Simulation summary

formula; space group; case; functional; remark; result
BaAg₃Sn; I4mm, tetragonal; (1 0 0)-oriented surface, 5.0 Å film; DFT-PBEsol; -; average DOS within approximately ±0.2 eV of the Fermi level 0.598 states/eV per atom
CrP; -; (100) thin film, about 9 Å thick, with Mo for the outermost Cr; hybrid DFT (HSE06); -; average DOS within approximately ±0.2 eV of the Fermi level 0.413 states/eV per atom
PtPd6Ag2; C2/m; (100) surface, 4.1 Å film; hybrid DFT (HSE06); -; average DOS within approximately ±0.2 eV of the Fermi level 0.620 states/eV per atom
CaMg2Cu2; I4/mmm; (100) surface, 8.3 Å film; OFR2; doubtful; average DOS within approximately ±0.2 eV of the Fermi level 0.528 states/eV per atom
Mg₂LaY₂; Cmcm, orthorhombic; (0 0 1)-oriented surface, 11.0 Å film; vdW-DF-C09; -; average DOS within approximately ±0.2 eV of the Fermi level 1.300 states/eV per atom
FeCoGaSi; F4̄3m, cubic; (1 1 0)-oriented surface, 3.9 Å film; DFT-PBEsol; -; "average DOS within approximately ±0.2 eV of the Fermi level 1.129 states/eV per atom; spin polarization around the Fermi energy -55.42 %; largest on-site spin moment 1.844 μB"
Pd8Te; I4/mmm; (110) surface, 11.7 Å film; HISS; -; average DOS within approximately ±0.2 eV of the Fermi level 0.605 states/eV per atom
NbMoSe₃Te; Pmn2₁, orthorhombic; 2D sheet, 3 layers; rVV10; -; average DOS within approximately ±0.2 eV of the Fermi level 0.856 states/eV per atom
LaCoPdP₂; P4/nmm, tetragonal; (1 1 0)-oriented surface, 4.1 Å film; TM; -; average DOS within approximately ±0.2 eV of the Fermi level 0.509 states/eV per atom
SrScSb; P4/nmm, tetragonal; (1 0 0)-oriented surface, 9.0 Å film; DFT-PBEsol; -; average DOS within approximately ±0.2 eV of the Fermi level 1.190 states/eV per atom
TiCoGa2; -; (001) film, about 9 Å thick (on the ordered crystal's own axes), with In for the outermost Ga; DFT-PBEsol; -; average DOS within approximately ±0.2 eV of the Fermi level 0.510 states/eV per atom
SrGa₅; P6/mmm, hexagonal; (112̄0)-oriented surface, 11.4 Å film; HSEsol; doubtful; average DOS within approximately ±0.2 eV of the Fermi level 0.386 states/eV per atom
V₄AuAsN₂; P6̄m2, hexagonal; -; hybrid DFT (HSE06); -; average DOS within approximately ±0.2 eV of the Fermi level 0.552 states/eV per atom
IrGe₄; Ccce, orthorhombic; (0 0 1)-oriented surface, 5.7 Å film; optB88-vdW; -; average DOS within approximately ±0.2 eV of the Fermi level 0.489 states/eV per atom
SrAg₂Al₂; I4/mmm, tetragonal; -; SCAN+rVV10; -; average DOS within approximately ±0.2 eV of the Fermi level 0.469 states/eV per atom
AuAgSn₂; P2₁/m, monoclinic; -; r2SCAN+SOC; -; average DOS within approximately ±0.2 eV of the Fermi level 0.406 states/eV per atom
ordered Zr₀.₅Ti₀.₅AsTe; Imm2, orthorhombic; (1 0 0)-oriented surface, 7.2 Å film; DFT (LDA); -; average DOS within approximately ±0.2 eV of the Fermi level 0.507 states/eV per atom
Sc₆Sb₃AsSe₂; C2/m, monoclinic; (0 1 0)-oriented surface, 17.7 Å film; vdW-DF-cx; -; average DOS within approximately ±0.2 eV of the Fermi level 0.428 states/eV per atom
YAg₂In; -; (110) thin film, about 10 Å thick, with Cu for the outermost Ag; HSEsol; -; average DOS within approximately ±0.2 eV of the Fermi level 0.406 states/eV per atom
TaW₄Mo₄; -; (100) thin film, about 10 Å thick (on the ordered crystal's own axes), with Nb for the outermost Mo; DFT-PBEsol; -; average DOS within approximately ±0.2 eV of the Fermi level 0.762 states/eV per atom
RuPt₃; P4/mmm, tetragonal; (1 1 0)-oriented surface, 3.9 Å film; DFT-PBEsol; doubtful; average DOS within approximately ±0.2 eV of the Fermi level 1.194 states/eV per atom
Sc2Pd2Ag; P4/mbm; -; SOGGA; doubtful; average DOS within approximately ±0.2 eV of the Fermi level 0.858 states/eV per atom
hexagonal W₂N₃; -; 2D sheet, 1 layer; HSE12s; -; average DOS within approximately ±0.2 eV of the Fermi level 0.289 states/eV per atom
Mn₂As; F4̄3m, cubic; (1 1 0)-oriented surface, 3.9 Å film; HISS; -; "average DOS within approximately ±0.2 eV of the Fermi level 0.209 states/eV per atom; spin polarization around the Fermi energy -38.20 %; largest on-site spin moment 4.171 μB"